Simulation summary

crystal	symmetry	system	theory	remark	result
LuZnF5	C2/c	-	r2SCAN	-	D_calc 5.622 g/cm³; nearest-neighbor distance averaged over all atoms 2.031 Å; unit-cell edge length a 8.870 Å; b lattice parameter 6.621 Å; c lattice constant 7.393 Å; angle between the a and c axes of the conventional cell 114.1 °
tetragonal TiTe3	P4/mmm	(110) in-plane biaxial strain of -1%	SevenNet-l3i5 (machine-learned potential)	-	atomic volume 27.0 Å^3/atom
triclinic CH7F5N6O2S	P-1	under an applied pressure of 3 GPa	HSE06+D3(BJ)	-	calculated minimum vertical band gap 4.695 eV
hexagonal Nb4TiC3	P6_3/mmc	-	MACE-MPA-0 (machine-learned potential)	without LO-TO splitting	ω_max(Γ) 631 1/cm